Simulation summary

r2SCAN predicts that Mn at the coincidence interface of Ir(111) with bcc Ta(110) (solute coverage 1 atom per 0.77 nm², 6:5 coincidence cell, 19.5° rotation, Ta strained 0.8% and -1.3%) (remark: not checked against measurements; an idealized interface, with no sites tried inside the Ta; the conductor would break within itself first) has a surface segregation energy, substitutional solute in bulk Ir to the Ir fracture surface, negative if bound of -0.30 eV.